Simulation summary

Crystal  Symmetry  System  Method  Remark  Result
ZrNbAlC  P63mc  -  AM05  -  density of states within about 0.2 eV of the Fermi level 0.334 states/eV per atom
rhombohedral MoV₂TaC₄ (molybdenum vanadium tantalum carbide)  R3m  -  GGA-PBEsol  -  density of states within about 0.2 eV of the Fermi level 0.445 states/eV per atom; shear modulus (Hill average) 208.8 GPa; Young's modulus (Hill average) 517.3 GPa; elastic constant C11 593.4 GPa; elastic constant C12 166.4 GPa; elastic constant C13 221.4 GPa
tetragonal KCu₂As₂ (potassium copper arsenide)  I4/mmm  -  GGA-PBEsol  -  density of states within about 0.2 eV of the Fermi level 0.292 states/eV per atom; Drude plasma energy (mean over directions) 4.272 eV; Drude plasma energy (in the basal plane) 4.259 eV; Drude plasma energy (along c) 4.299 eV; resistivity times mean free path, ρλ (mean over directions) 18.28 10⁻¹⁶ Ω m²; resistivity times mean free path, ρλ (in the basal plane) 18.11 10⁻¹⁶ Ω m²
tetragonal Sc-Mn-In compound Sc₃MnIn₂  P4/mmm  -  r²SCAN  -  density of states within about 0.2 eV of the Fermi level 0.691 states/eV per atom; spin polarisation near the Fermi level -46.15 %; largest spin moment on one atom 3.900 μB
IrB  I41md  -  rev-vdW-DF2  -  density of states within about 0.2 eV of the Fermi level 0.395 states/eV per atom; mean Fermi velocity 3.260 10⁵ m/s
Ru7Pt  P-6m2  -  WC  -  density of states within about 0.2 eV of the Fermi level 0.856 states/eV per atom
tetragonal Ru₂LaSi₂N  I4/mmm  -3% axial strain in the [110] direction  GGA-PBEsol  -  density of states within about 0.2 eV of the Fermi level 0.348 states/eV per atom; energy relative to the unstrained cell 8.922 meV/atom; uniaxial stress, positive in tension -6.341 GPa
tetragonal V-Re compound V₇Re  I4/mmm  -  GGA-PBEsol  -  density of states within about 0.2 eV of the Fermi level 1.350 states/eV per atom; shear modulus (Hill average) 48.65 GPa; Young's modulus (Hill average) 136.0 GPa; elastic constant C11 283.3 GPa; elastic constant C12 220.2 GPa; elastic constant C13 163.8 GPa
tetragonal Ti-Au-Cu compound TiAu₂Cu  P4mm  -  PBEsol+SOC  -  density of states within about 0.2 eV of the Fermi level 0.798 states/eV per atom; largest spin moment on one atom 0.471 μB; largest orbital moment on one atom, in size 0.012 μB
Au2ZnAsS4  I-42m  -  HSE  -  density of states within about 0.2 eV of the Fermi level 0.277 states/eV per atom
trigonal V₂TiCN₂  P3m1  lattice parameters set to TiW₂CN₂ values  AM05  -  density of states within about 0.2 eV of the Fermi level 0.772 states/eV per atom; spin polarisation near the Fermi level -1.21 %; largest spin moment on one atom 0.452 μB
orthorhombic V-W-Pt compound VWPt₂  Cmmm  -  optB86b-vdW  -  density of states within about 0.2 eV of the Fermi level 0.868 states/eV per atom; mean Fermi velocity 3.630 10⁵ m/s
orthorhombic Hf₃B₄ (hafnium boride)  Immm  -  HSE  -  density of states within about 0.2 eV of the Fermi level 0.200 states/eV per atom
orthorhombic WV₃C₄ (tungsten vanadium carbide)  Amm2  lattice parameters set to WSi₃C₄ values  TM  -  density of states within about 0.2 eV of the Fermi level 0.673 states/eV per atom
L21 Co₂FeGe  -  +1.2% axial strain in the [110] direction  HSE  -  density of states within about 0.2 eV of the Fermi level 0.117 states/eV per atom; spin polarisation near the Fermi level 99.71 %; largest spin moment on one atom 3.312 μB; energy relative to the unstrained cell 1.361 meV/atom; uniaxial stress, positive in tension 3.175 GPa
cubic tungsten  Pm3̄n  -  GGA-PBEsol  doubtful  density of states within about 0.2 eV of the Fermi level 0.363 states/eV per atom
rhombohedral Si₄GeSn₃  R3m  +2% biaxial strain parallel to (0001)  TM  -  density of states within about 0.2 eV of the Fermi level 0.149 states/eV per atom
orthorhombic Nb-W compound NbW₃  Immm  under an applied pressure of 2 GPa  HSE  -  density of states within about 0.2 eV of the Fermi level 0.305 states/eV per atom; mean Fermi velocity 9.082 10⁵ m/s
rhombohedral Sn₂AsSe  R3̄m  -  r²SCAN  -  density of states within about 0.2 eV of the Fermi level 0.510 states/eV per atom; mean Fermi velocity 6.989 10⁵ m/s; Drude plasma energy (mean over directions) 6.047 eV; Drude plasma energy (in the basal plane) 6.208 eV; Drude plasma energy (along c) 5.711 eV; resistivity times mean free path, ρλ (mean over directions) 11.59 10⁻¹⁶ Ω m²
tetragonal CaAuZn₂Ge (calcium gold zinc germanide)  I4mm  -  WC  -  density of states within about 0.2 eV of the Fermi level 0.332 states/eV per atom
ZrAgGa2  P4/mmm  +3% biaxial strain in the (001) plane  SOGGA  -  density of states within about 0.2 eV of the Fermi level 0.360 states/eV per atom; mean Fermi velocity 6.517 10⁵ m/s; mean in-plane stress, positive in tension 4.588 GPa
ScNb2Si  P4/mmm  -  HSE  -  density of states within about 0.2 eV of the Fermi level 0.611 states/eV per atom
tetragonal Sr-Mg-Pt-Cd compound SrMg₂PtCd  I4mm  lattice parameters set to SrMg₂PtIn values  r²SCAN  -  density of states within about 0.2 eV of the Fermi level 0.473 states/eV per atom; Drude plasma energy (mean over directions) 5.104 eV; Drude plasma energy (in the basal plane) 5.119 eV; Drude plasma energy (along c) 5.074 eV; resistivity times mean free path, ρλ (mean over directions) 14.40 10⁻¹⁶ Ω m²; resistivity times mean free path, ρλ (in the basal plane) 13.98 10⁻¹⁶ Ω m²
tetragonal HfRuCuSi₂ (hafnium ruthenium copper silicide)  I4̄m2  +2.25% biaxial strain parallel to (001)  HSE  -  density of states within about 0.2 eV of the Fermi level 0.508 states/eV per atom; energy relative to the unstrained cell 11.40 meV/atom; mean in-plane stress, positive in tension 5.350 GPa